First-principles data

compound; system; theory; remark; result
gaseous RuF; name: ruthenium monofluoride; G0W0@ωB97X-D3(BJ)//ωB97X-D3(BJ); not checked against measurements; "binding energy of occupied level 1 (counted from the highest, with levels of like energy grouped) 7.9 eV; binding energy of occupied level 2 (counted from the highest, with levels of like energy grouped) 8.8 eV; binding energy of occupied level 3 (counted from the highest, with levels of like energy grouped) 9.3 eV; binding energy of occupied level 4 (counted from the highest, with levels of like energy grouped) 10.0 eV; binding energy of occupied level 5 (counted from the highest, with levels of like energy grouped) 12.3 eV; binding energy of occupied level 6 (counted from the highest, with levels of like energy grouped) 12.9 eV"
gaseous SiCl2(NH2); name: amidodichlorosilicon; G0W0@ωB97X-D3(BJ)//ωB97X-D3(BJ); not checked against measurements; "binding energy of occupied level 1 (counted from the highest, with levels of like energy grouped) 8.5 eV; binding energy of occupied level 2 (counted from the highest, with levels of like energy grouped) 11.0 eV; binding energy of occupied level 3 (counted from the highest, with levels of like energy grouped) 11.4 eV; binding energy of occupied level 4 (counted from the highest, with levels of like energy grouped) 12.0 eV; binding energy of occupied level 5 (counted from the highest, with levels of like energy grouped) 12.4 eV; binding energy of occupied level 6 (counted from the highest, with levels of like energy grouped) 12.6 eV"
gaseous Mn(MeCp)(CO); name: carbonyl(methylcyclopentadienyl)manganese; G0W0@ωB97X-D3(BJ)//ωB97X-D3(BJ); not checked against measurements; "binding energy of occupied level 1 (counted from the highest, with levels of like energy grouped) 6.3 eV; binding energy of occupied level 2 (counted from the highest, with levels of like energy grouped) 7.6 eV; binding energy of occupied level 3 (counted from the highest, with levels of like energy grouped) 8.0 eV; binding energy of occupied level 4 (counted from the highest, with levels of like energy grouped) 8.7 eV; binding energy of occupied level 5 (counted from the highest, with levels of like energy grouped) 8.9 eV; binding energy of occupied level 6 (counted from the highest, with levels of like energy grouped) 9.5 eV"
gaseous NF2Br; name: bromodifluoroamine; G0W0@ωB97X-D3(BJ)//ωB97X-D3(BJ); -; "binding energy of occupied level 1 (counted from the highest, with levels of like energy grouped) 11.6 eV; binding energy of occupied level 2 (counted from the highest, with levels of like energy grouped) 12.0 eV; binding energy of occupied level 3 (counted from the highest, with levels of like energy grouped) 12.5 eV; binding energy of occupied level 4 (counted from the highest, with levels of like energy grouped) 15.8 eV; binding energy of occupied level 5 (counted from the highest, with levels of like energy grouped) 15.8 eV; binding energy of occupied level 6 (counted from the highest, with levels of like energy grouped) 16.5 eV"
gaseous Ta(NtBu)H3; name: (tert-butylimido)trihydridotantalum; G0W0@ωB97X-D3(BJ)//ωB97X-D3(BJ); not checked against measurements; "binding energy of occupied level 1 (counted from the highest, with levels of like energy grouped) 9.9 eV; binding energy of occupied level 2 (counted from the highest, with levels of like energy grouped) 11.0 eV; binding energy of occupied level 3 (counted from the highest, with levels of like energy grouped) 12.2 eV; binding energy of occupied level 4 (counted from the highest, with levels of like energy grouped) 12.4 eV; binding energy of occupied level 5 (counted from the highest, with levels of like energy grouped) 12.7 eV; binding energy of occupied level 6 (counted from the highest, with levels of like energy grouped) 13.2 eV"
gaseous RhMeF2; name: difluoro(methyl)rhodium; G0W0@ωB97X-D3(BJ)//ωB97X-D3(BJ); not checked against measurements; "binding energy of occupied level 1 (counted from the highest, with levels of like energy grouped) 10.1 eV; binding energy of occupied level 2 (counted from the highest, with levels of like energy grouped) 10.9 eV; binding energy of occupied level 3 (counted from the highest, with levels of like energy grouped) 10.9 eV; binding energy of occupied level 4 (counted from the highest, with levels of like energy grouped) 11.5 eV; binding energy of occupied level 5 (counted from the highest, with levels of like energy grouped) 11.9 eV; binding energy of occupied level 6 (counted from the highest, with levels of like energy grouped) 12.6 eV"
gaseous GeCl2(NH3); name: amminedichlorogermanium; G0W0@ωB97X-D3(BJ)//ωB97X-D3(BJ); -; "binding energy of occupied level 1 (counted from the highest, with levels of like energy grouped) 9.3 eV; binding energy of occupied level 2 (counted from the highest, with levels of like energy grouped) 10.7 eV; binding energy of occupied level 3 (counted from the highest, with levels of like energy grouped) 11.1 eV; binding energy of occupied level 4 (counted from the highest, with levels of like energy grouped) 11.2 eV; binding energy of occupied level 5 (counted from the highest, with levels of like energy grouped) 11.8 eV; binding energy of occupied level 6 (counted from the highest, with levels of like energy grouped) 12.5 eV"
gaseous OPh; name: phenoxyl radical; G0W0@ωB97X-D3(BJ)//ωB97X-D3(BJ); not checked against measurements; "binding energy of occupied level 1 (counted from the highest, with levels of like energy grouped) 8.8 eV; binding energy of occupied level 2 (counted from the highest, with levels of like energy grouped) 9.8 eV; binding energy of occupied level 3 (counted from the highest, with levels of like energy grouped) 10.0 eV; binding energy of occupied level 4 (counted from the highest, with levels of like energy grouped) 10.2 eV; binding energy of occupied level 5 (counted from the highest, with levels of like energy grouped) 10.4 eV; binding energy of occupied level 6 (counted from the highest, with levels of like energy grouped) 11.4 eV"
gaseous GaMeCl2; name: dichloro(methyl)gallium; G0W0@ωB97X-D3(BJ)//ωB97X-D3(BJ); -; binding energy of occupied level 1 (counted from the highest, with levels of like energy grouped) 11.3 eV
gaseous GaEt2Cl; name: chlorodiethylgallium; G0W0@ωB97X-D3(BJ)//ωB97X-D3(BJ); -; binding energy of occupied level 1 (counted from the highest, with levels of like energy grouped) 9.7 eV
gaseous AlMe2F; name: fluorodimethylaluminium; G0W0@ωB97X-D3(BJ)//ωB97X-D3(BJ); -; binding energy of occupied level 1 (counted from the highest, with levels of like energy grouped) 10.6 eV
gaseous MoCp(allyl)(CO); name: (allyl)(carbonyl)(cyclopentadienyl)molybdenum; G0W0@ωB97X-D3(BJ)//ωB97X-D3(BJ); "not checked against measurements; a ground state's spin is unsure"; "binding energy of occupied level 1 (counted from the highest, with levels of like energy grouped) 6.9 eV; binding energy of occupied level 2 (counted from the highest, with levels of like energy grouped) 7.2 eV; binding energy of occupied level 3 (counted from the highest, with levels of like energy grouped) 8.7 eV; binding energy of occupied level 4 (counted from the highest, with levels of like energy grouped) 9.6 eV; binding energy of occupied level 5 (counted from the highest, with levels of like energy grouped) 10.4 eV; binding energy of occupied level 6 (counted from the highest, with levels of like energy grouped) 12.6 eV"
gaseous Hf(vinyl)(OMe)3; name: trimethoxo(vinyl)hafnium; G0W0@ωB97X-D3(BJ)//ωB97X-D3(BJ); not checked against measurements; "binding energy of occupied level 1 (counted from the highest, with levels of like energy grouped) 9.5 eV; binding energy of occupied level 2 (counted from the highest, with levels of like energy grouped) 9.5 eV; binding energy of occupied level 3 (counted from the highest, with levels of like energy grouped) 10.2 eV; binding energy of occupied level 4 (counted from the highest, with levels of like energy grouped) 10.7 eV; binding energy of occupied level 5 (counted from the highest, with levels of like energy grouped) 11.2 eV; binding energy of occupied level 6 (counted from the highest, with levels of like energy grouped) 13.2 eV"
gaseous SnCl(OH)3; name: chlorotrihydroxotin; G0W0@ωB97X-D3(BJ)//ωB97X-D3(BJ); -; binding energy of occupied level 1 (counted from the highest, with levels of like energy grouped) 12.2 eV
gaseous Si(nPr)F3; name: trifluoro(propyl)silane; G0W0@ωB97X-D3(BJ)//ωB97X-D3(BJ); -; "binding energy of occupied level 1 (counted from the highest, with levels of like energy grouped) 12.1 eV; binding energy of occupied level 2 (counted from the highest, with levels of like energy grouped) 12.8 eV; binding energy of occupied level 3 (counted from the highest, with levels of like energy grouped) 12.9 eV; binding energy of occupied level 4 (counted from the highest, with levels of like energy grouped) 14.3 eV; binding energy of occupied level 5 (counted from the highest, with levels of like energy grouped) 14.4 eV; binding energy of occupied level 6 (counted from the highest, with levels of like energy grouped) 15.3 eV"
gaseous IrClBr; name: bromochloroiridium; G0W0@ωB97X-D3(BJ)//ωB97X-D3(BJ); not checked against measurements; "binding energy of occupied level 1 (counted from the highest, with levels of like energy grouped) 9.8 eV; binding energy of occupied level 2 (counted from the highest, with levels of like energy grouped) 10.3 eV; binding energy of occupied level 3 (counted from the highest, with levels of like energy grouped) 10.6 eV; binding energy of occupied level 4 (counted from the highest, with levels of like energy grouped) 10.9 eV; binding energy of occupied level 5 (counted from the highest, with levels of like energy grouped) 11.3 eV; binding energy of occupied level 6 (counted from the highest, with levels of like energy grouped) 12.0 eV"
gaseous TaOI2; name: diiodooxotantalum; G0W0@ωB97X-D3(BJ)//ωB97X-D3(BJ); not checked against measurements; "binding energy of occupied level 1 (counted from the highest, with levels of like energy grouped) 8.8 eV; binding energy of occupied level 2 (counted from the highest, with levels of like energy grouped) 10.3 eV; binding energy of occupied level 3 (counted from the highest, with levels of like energy grouped) 10.7 eV; binding energy of occupied level 4 (counted from the highest, with levels of like energy grouped) 10.7 eV; binding energy of occupied level 5 (counted from the highest, with levels of like energy grouped) 10.8 eV; binding energy of occupied level 6 (counted from the highest, with levels of like energy grouped) 11.2 eV"
gaseous CHFClBr; name: bromochlorofluoromethane; G0W0@ωB97X-D3(BJ)//ωB97X-D3(BJ); -; "binding energy of occupied level 1 (counted from the highest, with levels of like energy grouped) 11.2 eV; binding energy of occupied level 2 (counted from the highest, with levels of like energy grouped) 11.4 eV; binding energy of occupied level 3 (counted from the highest, with levels of like energy grouped) 12.1 eV; binding energy of occupied level 4 (counted from the highest, with levels of like energy grouped) 12.7 eV; binding energy of occupied level 5 (counted from the highest, with levels of like energy grouped) 14.1 eV; binding energy of occupied level 6 (counted from the highest, with levels of like energy grouped) 14.7 eV"
gaseous BMe(NH2)2; name: diamino(methyl)borane; G0W0@ωB97X-D3(BJ)//ωB97X-D3(BJ); -; "binding energy of occupied level 1 (counted from the highest, with levels of like energy grouped) 9.4 eV; binding energy of occupied level 2 (counted from the highest, with levels of like energy grouped) 11.2 eV; binding energy of occupied level 3 (counted from the highest, with levels of like energy grouped) 11.8 eV; binding energy of occupied level 4 (counted from the highest, with levels of like energy grouped) 13.4 eV; binding energy of occupied level 5 (counted from the highest, with levels of like energy grouped) 13.9 eV; binding energy of occupied level 6 (counted from the highest, with levels of like energy grouped) 14.8 eV"
gaseous CoF2Cl; name: chlorodifluorocobalt; G0W0@ωB97X-D3(BJ)//ωB97X-D3(BJ); not checked against measurements; "binding energy of occupied level 1 (counted from the highest, with levels of like energy grouped) 12.6 eV; binding energy of occupied level 2 (counted from the highest, with levels of like energy grouped) 12.7 eV; binding energy of occupied level 3 (counted from the highest, with levels of like energy grouped) 12.9 eV; binding energy of occupied level 4 (counted from the highest, with levels of like energy grouped) 13.0 eV; binding energy of occupied level 5 (counted from the highest, with levels of like energy grouped) 13.3 eV; binding energy of occupied level 6 (counted from the highest, with levels of like energy grouped) 14.4 eV"
gaseous NiCpH; name: (cyclopentadienyl)hydridonickel; G0W0@ωB97X-D3(BJ)//ωB97X-D3(BJ); not checked against measurements; "binding energy of occupied level 1 (counted from the highest, with levels of like energy grouped) 8.5 eV; binding energy of occupied level 2 (counted from the highest, with levels of like energy grouped) 8.7 eV; binding energy of occupied level 3 (counted from the highest, with levels of like energy grouped) 9.3 eV; binding energy of occupied level 4 (counted from the highest, with levels of like energy grouped) 9.5 eV; binding energy of occupied level 5 (counted from the highest, with levels of like energy grouped) 9.8 eV; binding energy of occupied level 6 (counted from the highest, with levels of like energy grouped) 10.0 eV"
gaseous Hf(NMe2)2(OEt); name: bis(dimethylamido)(ethoxo)hafnium; G0W0@ωB97X-D3(BJ)//ωB97X-D3(BJ); not checked against measurements; "binding energy of occupied level 1 (counted from the highest, with levels of like energy grouped) 5.7 eV; binding energy of occupied level 2 (counted from the highest, with levels of like energy grouped) 8.1 eV; binding energy of occupied level 3 (counted from the highest, with levels of like energy grouped) 8.4 eV; binding energy of occupied level 4 (counted from the highest, with levels of like energy grouped) 10.1 eV; binding energy of occupied level 5 (counted from the highest, with levels of like energy grouped) 10.4 eV; binding energy of occupied level 6 (counted from the highest, with levels of like energy grouped) 11.3 eV"
gaseous RhCp(thf); name: (cyclopentadienyl)(tetrahydrofuran)rhodium; G0W0@ωB97X-D3(BJ)//ωB97X-D3(BJ); not checked against measurements; "binding energy of occupied level 1 (counted from the highest, with levels of like energy grouped) 6.0 eV; binding energy of occupied level 2 (counted from the highest, with levels of like energy grouped) 6.1 eV; binding energy of occupied level 3 (counted from the highest, with levels of like energy grouped) 6.8 eV; binding energy of occupied level 4 (counted from the highest, with levels of like energy grouped) 7.2 eV; binding energy of occupied level 5 (counted from the highest, with levels of like energy grouped) 7.7 eV; binding energy of occupied level 6 (counted from the highest, with levels of like energy grouped) 7.8 eV"
gaseous HfO; name: hafnium monoxide; G0W0@ωB97X-D3(BJ)//ωB97X-D3(BJ); not checked against measurements; "binding energy of occupied level 1 (counted from the highest, with levels of like energy grouped) 7.8 eV; binding energy of occupied level 2 (counted from the highest, with levels of like energy grouped) 11.6 eV; binding energy of occupied level 3 (counted from the highest, with levels of like energy grouped) 11.6 eV; binding energy of occupied level 4 (counted from the highest, with levels of like energy grouped) 26.7 eV"